Calculated properties

| formula | system | theory | remark | result |
|---|---|---|---|---|
| low-density amorphous InGaZnO4 (4.75 g/cm³) | O atom (bonded to 2 In and 2 Zn; 3.79 Å from the defect) at an O vacancy (charge 0; the missing O was bonded to 2 In, 1 Ga and 1 Zn; nearest metals Zn at 1.8 Å, Ga at 1.9 Å, In at 2.6 Å, In at 2.6 Å and Ga at 3.3 Å) | HSE06 on r²SCAN geometries | such values missed their lab check; a learned potential made the glass | quadrupole coupling C_Q of ¹⁷O 2.76 MHz |
| hydrogenated amorphous silicon carbonitride (SiCN:H) with 39% H (modelled as Si36N22C28H54) | reaction Si-N + H2O → Si-OH + H-N of one molecule with one Si-N bond, at one 1.75 Å bond picked for a low transition state, with the attacked Si bonded to 1 H and 3 N, and the leaving N to 3 Si at angles of 113° and 122° to the bond | r²SCAN on r²SCAN+rVV10 geometries | not checked against measurements; the glass is a bond-switching model | energy of the molecule beside the bond before it reacts (relative to the free gas and the empty glass) -0.22 eV |